transition-state theory on rev-vdW-DF2//r2SCAN+rVV10 gives the reaction Ru(EtCp)2 → C14H17Ru* + H* (by C-H scission; Ru(EtCp)2 = bis(ethylcyclopentadienyl)ruthenium) at a full inhibitor layer of pyrrole (bound by pyrrole → C4H4N* + ½ H2; 4.0 per nm²) on bare Cu(111) (1.48 nm² cell, gas at 10 Pa) (remark: not checked against measurements; with estimated vibrations) an E_a(from adsorbed state, 250 °C) in the Arrhenius rate law of 1.77 eV, a log10 of the rate constant from the adsorbed state in s⁻¹ at 250 °C of -3.2 and a log10 of the probability of reaction per gas-surface collision at 250 °C of -13.6. transition-state theory on rev-vdW-DF2//r2SCAN+rVV10 gives the reaction Hf(NEtMe)4 → C12H31HfN4* + H* (by C-H scission; Hf(NEtMe)4 = tetrakis(ethylmethylamido)hafnium) on Ru(0001) (clean surface) (10 Pa gas pressure, 1.01 nm² cell) (remark: this method missed its lab check on sticking probabilities; crowded by its periodic images) an E_a(from adsorbed state, 250 °C) in the Arrhenius rate law of 0.28 eV, a log10 of the rate constant from the adsorbed state in s⁻¹ at 250 °C of 10.4, a log10 k_r (reverse reaction, k_r in s⁻¹) at 250 °C of 4.5 and a log10 of the probability of reaction per gas-surface collision at 250 °C of 0.0. transition-state theory on rev-vdW-DF2//r2SCAN+rVV10 gives the reaction O-H* + GeCl4 → O-GeCl3* + HCl on non-crystalline SiO2 with 4.1 surface OH groups per square nanometer (10 Pa gas pressure, 1.45 nm² cell) (remark: this method missed its lab check on sticking probabilities; a higher saddle may lie on the way; one patch of a glass that a learned potential made; the adsorbed and transition states count from slightly different forms of the surface; the slab has a lower form) an E_a(from adsorbed state, 250 °C) in the Arrhenius rate law of 0.92 eV and a log10 of the rate constant from the adsorbed state in s⁻¹ at 250 °C of 2.6. transition-state theory on rev-vdW-DF2//r2SCAN+rVV10 predicts that the reaction O-H* + Hf(NMe2)4 → O-Hf(NMe2)3* + HNMe2 (Hf(NMe2)4 = tetrakis(dimethylamido)hafnium) at a full inhibitor layer of ethanol (bound by EtOH + OH* → C2H5O* + H2O; 5.6 per nm²), less one molecule per cell, on Cu2O(100) with 5.6 bridging OH/nm² (model of native copper oxide) (10 Pa gas pressure, 1.43 nm² cell) (remark: not checked against measurements; with estimated vibrations) has an E_a(from adsorbed state, 250 °C) in the Arrhenius rate law of 1.21 eV, a log10 of the rate constant from the adsorbed state in s⁻¹ at 250 °C of -2.8, a log10 k_r (reverse reaction, k_r in s⁻¹) at 250 °C of 8.7 and a log10 of the probability of reaction per gas-surface collision at 250 °C of -17.6. transition-state theory on rev-vdW-DF2//r2SCAN+rVV10 gives the reaction [C6H6N]* + Mo(CO)6 → [C6H6N]Mo(CO)5* + CO at a full inhibitor layer of aniline (bound by aniline + OH* → C6H6N* + H2O; 4.5 per nm²), less one molecule per cell, on non-crystalline Al2O3 with 7.2 surface OH groups per square nanometer (10 Pa gas pressure, 1.11 nm² cell) (remark: not checked against measurements; one patch of a glass that a learned potential made; the slab has a lower form; with estimated vibrations) an E_a(from adsorbed state, 250 °C) in the Arrhenius rate law of 1.91 eV, a log10 of the rate constant from the adsorbed state in s⁻¹ at 250 °C of -6.1, a log10 k_r (reverse reaction, k_r in s⁻¹) at 250 °C of 6.0 and a log10 of the probability of reaction per gas-surface collision at 250 °C of -19.6. transition-state theory on optB88-vdW//r2SCAN+rVV10 gives the reaction O-H* + Ru(dmpd)2 → O-Ru(dmpd)* + Hdmpd (Ru(dmpd)2 = bis(2,4-dimethylpentadienyl)ruthenium) on β-Si3N4(0001) with surface group densities of 6.0 nm⁻² (OH) and 6.0 nm⁻² (NH) (10 Pa gas pressure, 1.50 nm² cell) (remark: r2SCAN+rVV10 missed its lab check on sticking probabilities; a lower path may exist; the saddle may be that of another motion; the slab has a lower form) an E_a(from adsorbed state, 250 °C) in the Arrhenius rate law of 0.90 eV, a log10 of the rate constant from the adsorbed state in s⁻¹ at 250 °C of 4.2, a log10 k_r (reverse reaction, k_r in s⁻¹) at 250 °C of 8.7 and a log10 of the probability of reaction per gas-surface collision at 250 °C of -5.2. transition-state theory on r2SCAN+rVV10 gives the reaction [C2H3O2]* + Ru(tmm)(CO)3 → [C2H3O2]Ru(tmm)(CO)2* + CO (Ru(tmm)(CO)3 = tricarbonyl(trimethylenemethane)ruthenium) at a full inhibitor layer of acetic acid (bound by AcOH + OH* → C2H3O2* + H2O; 3.9 per nm²), less one molecule per cell, on non-crystalline Ta2O5 with 4.7 surface OH groups per square nanometer (10 Pa gas pressure, 1.27 nm² cell) (remark: not checked against measurements; from a constrained structure, not a true saddle; one patch of a glass that a learned potential made; the slab has a lower form; with estimated vibrations) an E_a(from adsorbed state, 250 °C) in the Arrhenius rate law of 1.85 eV, a log₁₀ of the Arrhenius prefactor for the surface reaction starting from the adsorbed state, in s⁻¹, at 250 °C of 12.7, a log10 of the rate constant from the adsorbed state in s⁻¹ at 250 °C of -5.1, a log10 k_r (reverse reaction, k_r in s⁻¹) at 250 °C of 9.4 and a log10 of the probability of reaction per gas-surface collision at 250 °C of -12.7. transition-state theory on rev-vdW-DF2//r2SCAN+rVV10 predicts that the reaction O-H* + Hf(MeCp)2Me2 → O-Hf(MeCp)2Me* + CH4 (Hf(MeCp)2Me2 = dimethylbis(methylcyclopentadienyl)hafnium) on hydroxylated monoclinic ZrO2(-111), with 4.5 bridging OH per nm² (1.33 nm² cell, gas at 10 Pa) (remark: this method missed its lab check on sticking probabilities; a lower path may exist) has an E_a(from adsorbed state, 250 °C) in the Arrhenius rate law of 0.41 eV, a log10 of the rate constant from the adsorbed state in s⁻¹ at 250 °C of 7.6, a log10 k_r (reverse reaction, k_r in s⁻¹) at 250 °C of -8.7 and a log10 of the probability of reaction per gas-surface collision at 250 °C of -2.4. transition-state theory on r2SCAN+rVV10 predicts that the reaction MoO2(acac)2 → C10H13MoO6* + H* (by C-H scission; MoO2(acac)2 = bis(acetylacetonato)dioxomolybdenum) at a full inhibitor layer of butanethiol (bound by BuSH → C4H9S* + ½ H2; 5.9 per nm²), less one molecule per cell, on Mo(110) (clean surface) (10 Pa gas pressure, 1.54 nm² cell) (remark: not checked against measurements; an unconfirmed saddle; with estimated vibrations) has an E_a(from adsorbed state, 250 °C) in the Arrhenius rate law of 1.30 eV, a log₁₀ of the Arrhenius prefactor for the surface reaction starting from the adsorbed state, in s⁻¹, at 250 °C of 9.4, a log10 of the rate constant from the adsorbed state in s⁻¹ at 250 °C of -3.1 and a log10 of the probability of reaction per gas-surface collision at 250 °C of -14.4. transition-state theory on r2SCAN+rVV10 predicts that the reaction O-H* + Hf(NMe2)4 → O-Hf(NMe2)3* + HNMe2 (Hf(NMe2)4 = tetrakis(dimethylamido)hafnium) at a full inhibitor layer of iodoethane (bound by EtI → C2H5* + I*; 1.7 per nm²), less one molecule per cell, on non-crystalline HfO2 with 6.7 surface OH groups per square nanometer (10 Pa gas pressure, 1.19 nm² cell) (remark: not checked against measurements; one patch of a glass that a learned potential made; other bonds change too; with estimated vibrations) has an E_a(from adsorbed state, 250 °C) in the Arrhenius rate law of 0.47 eV, a log₁₀ of the Arrhenius prefactor for the surface reaction starting from the adsorbed state, in s⁻¹, at 250 °C of 13.1, a log10 of the rate constant from the adsorbed state in s⁻¹ at 250 °C of 8.6, a log10 k_r (reverse reaction, k_r in s⁻¹) at 250 °C of 5.0, an E_A (Arrhenius) for volatile product desorption at 250 °C of 0.67 eV and a log₁₀ of the Arrhenius prefactor for desorption of the gaseous reaction product, in s⁻¹, at 250 °C of 19.2. transition-state theory on r2SCAN+rVV10 gives the reaction [C5H7O2]* + HfCl4 → Cl* + [C5H7O2]HfCl3* at a full inhibitor layer of acetylacetone (enol) (bound by Hacac + OH* → C5H7O2* + H2O; 2.8 per nm²) on w-CoO(0001) with a bridging OH density of 5.7 × 10¹⁴ cm⁻² (Co native oxide model) (10 Pa gas pressure, 1.40 nm² cell) (remark: not checked against measurements; from a constrained structure, not a true saddle; with estimated vibrations) an E_a(from adsorbed state, 250 °C) in the Arrhenius rate law of 0.56 eV, a log₁₀ of the Arrhenius prefactor for the surface reaction starting from the adsorbed state, in s⁻¹, at 250 °C of 13.1, a log10 of the rate constant from the adsorbed state in s⁻¹ at 250 °C of 7.7 and a log10 of the probability of reaction per gas-surface collision at 250 °C of 0.0. transition-state theory on r2SCAN+rVV10 predicts that the reaction [C2H3O2]* + Mo(C6H6)2 → [C2H3O2]Mo(C6H6)* + C6H6 at a full inhibitor layer of acetic acid (bound by AcOH → C2H3O2* + ½ H2; 5.6 per nm²) on bare TiN(100) (1.78 nm² cell, gas at 10 Pa) (remark: not checked against measurements; from a constrained structure, not a true saddle; with estimated vibrations) has an E_a(from adsorbed state, 250 °C) in the Arrhenius rate law of 3.63 eV, a log₁₀ of the Arrhenius prefactor for the surface reaction starting from the adsorbed state, in s⁻¹, at 250 °C of 12.7, a log10 of the rate constant from the adsorbed state in s⁻¹ at 250 °C of -22.3 and a log10 k_r (reverse reaction, k_r in s⁻¹) at 250 °C of -3.9. transition-state theory on rev-vdW-DF2//r2SCAN+rVV10 gives the reaction [C4H12NSi]H* + Hf(NMe2)4 → [C4H12NSi]Hf(NMe2)3* + HNMe2 (Hf(NMe2)4 = tetrakis(dimethylamido)hafnium) at a full inhibitor layer of bis(dimethylamino)dimethylsilane (bound by SiMe2(NMe2)2 + 2 H* → SiC4H13N* + C2H7N; 2.0 per nm²) on amorphous WO3 with 4.1 OH per nm² (a model of tungsten's native oxide) (1.46 nm² cell, gas at 10 Pa) (remark: not checked against measurements; a structure isn't fully relaxed; from a constrained structure, not a true saddle; one patch of a glass that a learned potential made; the reference layer relaxed to a lower form; with estimated vibrations) an E_a(from adsorbed state, 250 °C) in the Arrhenius rate law of 1.54 eV and a log10 of the rate constant from the adsorbed state in s⁻¹ at 250 °C of -5.3. transition-state theory on optB88-vdW//r2SCAN+rVV10 predicts that the reaction HfCp(NMe2)3 → C11H22HfN3* + H* (by C-H scission; HfCp(NMe2)3 = (cyclopentadienyl)tris(dimethylamido)hafnium) at a full inhibitor layer of benzaldehyde (bound by benzaldehyde → C7H5O* + ½ H2; 2.0 per nm²) on W(110) (clean surface) (10 Pa gas pressure, 1.48 nm² cell) (remark: not checked against measurements; an unconfirmed saddle; with estimated vibrations) has an E_a(from adsorbed state, 250 °C) in the Arrhenius rate law of 0.89 eV, a log10 of the rate constant from the adsorbed state in s⁻¹ at 250 °C of -0.4 and a log10 of the probability of reaction per gas-surface collision at 250 °C of -10.8. transition-state theory on optB88-vdW//r2SCAN+rVV10 gives the reaction Ge2H6 → GeH2(GeH3)* + H* on Ge(100)-p(2×2) (bare surface, buckled dimers) (10 Pa gas pressure, 1.28 nm² cell) (remark: r2SCAN+rVV10 missed its lab check on sticking probabilities; a lower path may exist; with estimated vibrations) an E_a(from adsorbed state, 250 °C) in the Arrhenius rate law of 0.54 eV, a log10 of the rate constant from the adsorbed state in s⁻¹ at 250 °C of 8.9, a log10 k_r (reverse reaction, k_r in s⁻¹) at 250 °C of 0.5 and a log10 of the site-normalized forward reaction rate in s⁻¹ at 250 °C, treating the reaction as irreversible of 2.2. transition-state theory on rev-vdW-DF2//r2SCAN+rVV10 gives the reaction Hf(NMe2)4 → C8H23HfN4* + H* (by C-H scission; Hf(NMe2)4 = tetrakis(dimethylamido)hafnium) at a full inhibitor layer of 3-hexyne (bound by hexyne → C6H9* + ½ H2; 3.0 per nm²), less one molecule per cell, on bare Pt(111) (1.67 nm² cell, gas at 10 Pa) (remark: not checked against measurements; with estimated vibrations) an E_a(from adsorbed state, 250 °C) in the Arrhenius rate law of 0.40 eV, a log10 of the rate constant from the adsorbed state in s⁻¹ at 250 °C of 5.4, a log10 k_r (reverse reaction, k_r in s⁻¹) at 250 °C of 8.1 and a log10 of the probability of reaction per gas-surface collision at 250 °C of -6.2. transition-state theory on rev-vdW-DF2//r2SCAN+rVV10 predicts that the reaction Ru(EtCp)2 → C14H17Ru* + H* (by C-H scission; Ru(EtCp)2 = bis(ethylcyclopentadienyl)ruthenium) at a full inhibitor layer of butanal (bound by butanal → C4H7O* + ½ H2; 6.1 per nm²) on Co(0001) (clean surface) (10 Pa gas pressure, 1.47 nm² cell) (remark: not checked against measurements; a structure isn't fully relaxed; from a constrained structure, not a true saddle; the inhibitors move aside, over an unknown barrier; with estimated vibrations) has an E_a(from adsorbed state, 250 °C) in the Arrhenius rate law of 4.11 eV, a log10 of the rate constant from the adsorbed state in s⁻¹ at 250 °C of -26.5 and a log10 of the probability of reaction per gas-surface collision at 250 °C of -41.5. transition-state theory on r2SCAN+rVV10 gives the reaction MoCp2H2 → MoH(C5H5)2* + H* (MoCp2H2 = bis(cyclopentadienyl)dihydridomolybdenum) on bare C54-TiSi2(001) (1.57 nm² cell, gas at 10 Pa) (remark: this method missed its lab check on sticking probabilities; a higher saddle may lie on the way; the adsorbed molecule has a nearly broken bond; the slab has a lower form) an E_a(from adsorbed state, 250 °C) in the Arrhenius rate law of 0.32 eV, a log₁₀ of the Arrhenius prefactor for the surface reaction starting from the adsorbed state, in s⁻¹, at 250 °C of 13.6 and a log10 of the rate constant from the adsorbed state in s⁻¹ at 250 °C of 10.5. transition-state theory on optB88-vdW//r2SCAN+rVV10 predicts that the reaction SiHCl3 → SiHCl2* + Cl* on Si(100)-p(2×2) (bare surface, buckled dimers) (10 Pa gas pressure, 1.18 nm² cell) (remark: r2SCAN+rVV10 missed its lab check on sticking probabilities; a lower path may exist) has an E_a(from adsorbed state, 250 °C) in the Arrhenius rate law of 0.23 eV, a log10 of the rate constant from the adsorbed state in s⁻¹ at 250 °C of 9.6, a log10 k_r (reverse reaction, k_r in s⁻¹) at 250 °C of -8.2 and a log10 of the probability of reaction per gas-surface collision at 250 °C of -2.1.